Computed values

| Compound | Space group | Case | Functional | Result |
|---|---|---|---|---|
| Al6TeSe2S3 | Cm | - | PBE+D3(BJ) | formation energy -0.7 eV/atom |
| AlRu8Ta3 | R3m | - | SevenNet-0 (machine-learned potential) | volume 15 Å³/atom |
| ordered W0.5Mo0.5C | Pmm2 | +1.6% uniaxial strain along [010] | GGA-PBEsol | volume 10 Å³/atom |
| ordered Si0.25Ge1.75Mo | Pm | +1% biaxial strain in the (001) plane | rev-vdW-DF2 | density of states within about 0.4 eV of the Fermi level 0.153 states/eV per atom; energy relative to the unstrained cell 3.134 meV/atom; mean in-plane stress, positive in tension 3.059 GPa |